formula; case; functional; remark; result
chlorine substituted for aluminum at the coincidence interface of Al3Sc(111) and oxygen-terminated alpha-quartz SiO2(0001); most energetically favourable site, 1 impurity atom per 0.87 nm², cell matching 3:4, misorientation 30°, strain on SiO2 1.7%/1.7%; DFT (r2SCAN); "an idealized interface, with no sites tried inside the SiO2; the partner has distorted; a lower structure may exist"; "shortest Cl-Al distance from the solute 2.19 Å; shortest Cl-O distance from the solute 2.74 Å; Voronoi volume of the Cl solute 22.1 Å³"
Cl occupying Sc sites at the coincidence-lattice interface of Al3Sc(111) against N-terminated TiN(111); most energetically favourable site, 1 impurity atom per 0.87 nm², cell matching 1:4, misorientation 0°, strain on TiN -3.4%/-3.4%; DFT (r2SCAN); an idealized interface, with no sites tried inside the TiN; "shortest Cl-Al distance from the solute 2.37 Å; shortest Cl-N distance from the solute 3.07 Å; Bader charge of the Cl solute -1.15 e; Voronoi volume of the Cl solute 17.0 Å³"
Cl substituting for Cu at the (101)[010] symmetric tilt grain boundary in θ-CuAl2; most stable site, one solute atom per 0.92 nm²; DFT (r2SCAN); a lower structure of the clean boundary exists; "shortest Cl-Al distance from the solute 2.22 Å; Bader charge of the Cl solute -1.12 e; Voronoi volume of the Cl solute 18.2 Å³"
Rh-site Cl at the [1-10] symmetric tilt Σ3 (111) grain boundary in CsCl-type RhAl; most energetically favourable site, 1 impurity atom per 0.61 nm²; DFT (r2SCAN); -; "shortest Cl-Al distance from the solute 2.52 Å; shortest Cl-Rh distance from the solute 2.82 Å; Voronoi volume of the Cl solute 16.3 Å³"
Cl substituting for Al at the Σ5 (310)[001] symmetric tilt grain boundary in L1_2-Al₃Sc; preferred segregation site, areal solute density 1/1.06 nm⁻²; DFT (r2SCAN); -; "shortest Cl-Al distance from the solute 2.24 Å; shortest Cl-Sc distance from the solute 2.58 Å; Bader charge of the Cl solute -1.07 e; Voronoi volume of the Cl solute 18.4 Å³"